Formula, Case, Method, Remark, Result
amorphous SiO2 with 4.1 OH/nm², "reaction O-H* + MoO2Cl2 → O-MoO2Cl* + HCl at a full inhibitor layer of (dimethylamino)dimethyl(octyl)silane (bound by SiMe2(nOct)(NMe2) + H* → SiC10H23* + C2H7N; 2.8 per nm²), less one molecule per cell,, 1.45 nm² cell, gas at 10 Pa", transition-state theory on rev-vdW-DF2//r2SCAN+rVV10, not checked against measurements; one patch of a glass that a learned potential made; the reference layer relaxed to a lower form; the slab has a lower form; with estimated vibrations, "log10 of the net rate per site in s⁻¹, ignoring competing reactions (250 °C) -4.9; log10 of the net rate per site in s⁻¹, ignoring competing reactions (400 °C) -4.1; log10 of the net rate per site in s⁻¹, ignoring competing reactions (550 °C) -3.6"
W(110) surface covered by half a monolayer of oxygen on triply coordinated sites in a (2×1) pattern, "reaction Mo(CO)6 → Mo(CO)5* + CO*, 1.13 nm² cell, gas at 10 Pa", transition-state theory on r2SCAN+rVV10, this method missed its lab check on sticking probabilities, log10 of the reverse rate constant in s⁻¹ (250 °C) 7.2
wurtzite-type CoO(0001) surface with a bridging OH coverage of 5.7 nm⁻² (model of the native oxide of Co), "reaction O-[C3H9Si]* + Ru(EtCp)2 → O-Ru(EtCp)* + [C3H9Si]EtCp (Ru(EtCp)2 = bis(ethylcyclopentadienyl)ruthenium) at a full inhibitor layer of (dimethylamino)trimethylsilane (bound by SiMe3(NMe2) + H* → SiC3H9* + C2H7N; 2.8 per nm²), 1.40 nm² cell", optB88-vdW//r2SCAN+rVV10, "not checked against measurements; from a constrained structure, not a true saddle; this method nearly closes the oxide's gap", transition-state energy (relative to the separated reactants) 5.51 eV; activation barrier (from the adsorbed state) 6.32 eV
hydroxylated wz-ZnO(0001) slab with a bridging OH surface density of 5.6 nm⁻², "tricarbonyl(trimethylenemethane)ruthenium adsorbed on a full inhibitor layer of (dimethylamino)trimethylsilane (bound by SiMe3(NMe2) + H* → SiC3H9* + C2H7N; 2.8 per nm²), 1.44 nm² cell", optB88-vdW//r2SCAN+rVV10, not checked against measurements; the polar slab has an unscreened field, molecular adsorption energy (negative if bound) -0.51 eV
amorphous HfO2 with 6.7 OH per nm², "reaction C7H5O2* + H* → PhCOOH at a full inhibitor layer of benzoic acid (bound by PhCOOH + OH* → C7H5O2* + H2O; 5.0 per nm²), 1.19 nm² cell", r2SCAN+rVV10, one patch of a glass that a learned potential made, "H-O distance at the transition state (a bond that the reaction forms) 1.07 Å; O-H distance at the transition state (a bond that the reaction breaks) 1.46 Å; O-Hf distance at the transition state (a bond that the reaction breaks, shorter of two) 2.34 Å; O-Hf distance at the transition state (a bond that the reaction breaks, longer of two) 3.48 Å; lower bound on the transition state's imaginary frequency 467 cm-1; zero-point correction to the activation barrier -0.10 eV"
a-Si3N4 with an areal density of 4.3 per nm² for NH2 and 4.3 per nm² for NH, "reaction N-H* + Hf(NMe2)4 → N-Hf(NMe2)3* + HNMe2 (Hf(NMe2)4 = tetrakis(dimethylamido)hafnium) at a full inhibitor layer of octylphosphonic acid (bound by OctPO3H2 + NH2* → PC8H18O3* + NH3; 4.3 per nm²), 1.16 nm² cell, gas at 10 Pa", transition-state theory on r2SCAN+rVV10, "not checked against measurements; from a constrained structure, not a true saddle; its edge-sharing tetrahedra may be unusually reactive; one patch of a glass that a learned potential made; other bonds change too; the slab has a lower form; with estimated vibrations", log10 of the prefactor of the reaction from the adsorbed state in s⁻¹ (250 °C) 8.6; log10 of the rate constant of the reaction from the adsorbed state in s⁻¹ (250 °C) -109.5
clean Mo(110), "Si(NCO)4 adsorbed on a full inhibitor layer of butanethiol (bound by BuSH → C4H9S* + ½ H2; 5.9 per nm²), less one molecule per cell,, 1.54 nm² cell, gas at 10 Pa", transition-state theory on r2SCAN+rVV10, not checked against measurements; with estimated vibrations, "log10 of the equilibrium fractional coverage by the intact molecule, ignoring reactions (250 °C) -9.9"
silicon (100)-(2×1) surface in which every dimer carries one NH2 group and one hydrogen atom (NH2 always on the same side of the row), "MoCl5 adsorbed, 1.18 nm² cell", r2SCAN+rVV10, includes a rearrangement of the surface; the adsorbed molecule has a nearly broken bond, "change in the cell's dipole moment on adsorption (positive if its positive end points outward) -1.19 e Å; zero-point correction to the adsorption energy 0.18 eV; harmonic entropy of adsorption (250 °C, 1 bar) -189 J/(mol K)"
clean Ru(0001), "reaction RuO4 → RuO4* (between the inhibitors) at a full inhibitor layer of 1-octanethiol (bound by OctSH → C8H17S* + ½ H2; 5.7 per nm²), 1.57 nm² cell", rev-vdW-DF2//r2SCAN+rVV10, "not checked against measurements; the inhibitors move aside, over an unknown barrier", reaction energy (from the separated reactants to the adsorbed products) -1.76 eV
TiN(111) capped with a complete NH layer in place of the next N layer, "reaction N-H* + HfCp(NMe2)3 → N-Hf(NMe2)3* + CpH (HfCp(NMe2)3 = (cyclopentadienyl)tris(dimethylamido)hafnium), 0.93 nm² cell", optB88-vdW//r2SCAN+rVV10, not checked against measurements, reaction energy (from the separated reactants to the adsorbed products) -0.78 eV; reaction energy (from the separated reactants to the separated products) -0.17 eV; desorption energy of the gaseous product 0.60 eV
amorphous MoO3 with 4.1 OH per nm² (a model of molybdenum's native oxide), "reaction RuCp2 → C10H9Ru* + H* (by C-H scission, and then H2O leaves to the gas, taking the surface's OH with it; RuCp2 = bis(cyclopentadienyl)ruthenium), 1.46 nm² cell", rev-vdW-DF2//r2SCAN+rVV10, not checked against measurements; a structure isn't fully relaxed; one patch of a glass that a learned potential made; the path was followed in a higher electronic state, reaction energy (from the separated reactants to the adsorbed products) -0.84 eV; desorption energy of the gaseous product 1.61 eV
clean Rh(111), "reaction Hf(NMe2)4 → Hf(NMe2)3* + NMe2* (Hf(NMe2)4 = tetrakis(dimethylamido)hafnium) at a full inhibitor layer of butanethiol (bound by BuSH → C4H9S* + ½ H2; 7.0 per nm²), less one molecule per cell,, 0.99 nm² cell", rev-vdW-DF2//r2SCAN+rVV10, "not checked against measurements; a surface atom is drawn up, over an unknown barrier; from a constrained structure, not a true saddle; its electronic state is in doubt; r2SCAN+rVV10's magnetism here may be an artefact; the reference layer relaxed to a lower form", "transition-state energy (relative to the separated reactants) 5.76 eV; activation barrier (from the adsorbed state) 6.34 eV; shift of the transition-state energy by the inhibitor (inhibited less uninhibited surface, each at its best site) 8.26 eV"